Simulation summary

Calculations on wurtzite GaN with 2.08% Li and 4.17% Hf on the cation sublattice (unstressed, disorder represented by a single Ga<sub>45</sub>Hf<sub>2</sub>LiN<sub>48</sub> quasirandom cell) with HSE06 (remark: the same calculation in r2SCAN+rVV10 missed its lab check) yield an optical permittivity perpendicular to c of 5.16 and an optical permittivity along c of 5.31.